Computed values

ScHfZnGa (F-43m) / r²SCAN / closest Hf–Zn contact distance: 2.86 Å / closest Sc–Ga contact distance: 2.86 Å / closest Sc–Zn contact distance: 2.86 Å
MgTeO3 (Pnma) / r²SCAN / closest Te–O contact distance: 1.90 Å / closest Mg–O contact distance: 2.11 Å
TlPu2Cl6 (C2/m) / r2SCAN+U / closest Pu–Cl contact distance: 2.80 Å / closest Tl–Cl contact distance: 3.23 Å
Li2CeNpF8 (I-4) / r2SCAN+U / closest Li–F contact distance: 1.89 Å / closest Ce–F contact distance: 2.38 Å / closest Np–F contact distance: 2.38 Å
KTl2In3Cl6 (C2/m) / r2SCAN+rVV10 / closest K–Cl contact distance: 3.05 Å / closest In–Cl contact distance: 3.09 Å / closest Tl–Cl contact distance: 3.16 Å
BiPaCl2F6 (Pmmn) / r2SCAN+rVV10 / closest Pa–F contact distance: 2.08 Å / closest Bi–F contact distance: 2.31 Å / closest Bi–Cl contact distance: 2.49 Å
NbRh5Ge (P4/mmm) / r²SCAN / closest Rh–Ge contact distance: 2.47 Å / closest Nb–Rh contact distance: 2.71 Å / closest Rh–Rh contact distance: 2.71 Å
Eu3As2S8 (R-3c) / r2SCAN+rVV10 / closest As–S contact distance: 2.18 Å / closest Eu–S contact distance: 2.90 Å